Q: What does TM give for substitutional Bi on the Sb site in La2CuSbS5 [Ima2, No. 46] (1 in every 4 substituted) (remark: doubtful: it includes the strain energy of another functional's geometry)?
A: The substitution energy is -0.02 eV.

Q: What does MS-PBEl give for substitutional Si on the Ge site (5-fold site) in LaCuNiGe2 [Cmme, No. 67] (1 in every 12 substituted) (remark: doubtful: it includes the strain energy of another functional's geometry)?
A: The substitution energy is 0.20 eV.

Q: What does PBEsol give for substitutional Hg on the Cd site (site 2 of 4) in Cd4Zn2S3Te3 [P3m1, No. 156] (1 in every 12 substituted)?
A: The substitution energy is 0.78 eV.

Q: What does PBEsol give for substitutional Fe on the Ni site (12-fold site) in TiNi5Si [P4/mmm, No. 123] (1 in every 20 substituted)?
A: The substitution energy is 0.49 eV.

Q: What does BEEF-vdW give for substitutional Au on the Zn site (9-fold site) in Ba2Zn2Al [C2/m, No. 12] (1 in every 12 substituted) (remark: doubtful: it includes the strain energy of another functional's geometry)?
A: The substitution energy is -1.07 eV.

Q: What does rVV10 give for substitutional Re on the W site (next to 1 S and 5 Se) in TaW3S3Se5 [P1, No. 1] (1 in every 6 substituted)?
A: The substitution energy is 0.82 eV.

Task: estimate the WC result for substitutional Rh on the Co site (12-fold site) in CrCo5As [P4/mmm, No. 123] (1 in every 20 substituted) (remark: doubtful: it includes the strain energy of another functional's geometry).
Answer: substitution energy 0.12 eV

Q: What does MACE-MPA-0 (machine-learned potential) give for Se substituting for P (site 1 of 2) in SrP [P-62m] (1 in 18)?
A: The substitution energy is -0.56 eV.

Task: estimate the N12 result for substitutional B on the N site in Hf3Zn3N [Fd-3m, No. 227] (1 in every 4 substituted) (remark: doubtful: it includes the strain energy of another functional's geometry).
Answer: substitution energy 2.14 eV

Q: What does HSE06 give for substitutional Sb on the W site in TiW2NbSe8 [P-6m2, No. 187] (1 in every 8 substituted) (remark: doubtful: it includes the strain energy of another functional's geometry)?
A: The substitution energy is 4.21 eV.

Q: What does SCAN+rVV10 give for substitutional Co on the Cr site in L12-ordered CrPt3 (1 in every 8 substituted) (remark: doubtful: it includes the strain energy of another functional's geometry)?
A: The substitution energy is 1.44 eV.

Q: What does HSE06 give for substitutional Sb on the Sn site in SnGe3Se3Te [R3m, No. 160] (1 in every 4 substituted) (remark: doubtful: it includes the strain energy of another functional's geometry)?
A: The substitution energy is 1.34 eV.

Q: What does HSE06 give for substitutional Sb on the P site (site 1 of 4) in Ga5AlP4As2 [Pm, No. 6] (1 in every 8 substituted) (remark: doubtful: it includes the strain energy of another functional's geometry)?
A: The substitution energy is 0.97 eV.

Q: What does r2SCAN+SOC give for I substituting for Br (site 2 of 2) in Tl2InBiBr6 [R3] (1 in 18)?
A: The substitution energy is 0.42 eV.

Q: What does HSE06 give for substitutional Sb on the Se site in CuIn2AsSe2 [I-4m2, No. 119] (1 in every 10 substituted)?
A: The substitution energy is 1.84 eV.

Task: estimate the TM result for Pb substituting for In (site 2 of 3) in In3Al3P5As [P1] (1 in 6) (remark: doubtful: it includes the strain energy of another functional's geometry).
Answer: substitution energy 1.55 eV